First-principles data

1. (20-1)-oriented F₆SrZn₂ surface (space group C2/m), F-terminated, with Zn beneath: DFT (r2SCAN) γ_surf 0.38 J m⁻²
2. Ca2Ta2O7 (space group C2/m), interstitial H, in the growth that favours it most: r2SCAN with HSE06 band edges E_form at the VBM (q = +1) -2.26 eV, E_form at the VBM (q = 0) 2.52 eV, E_form at the VBM (q = -1) 6.20 eV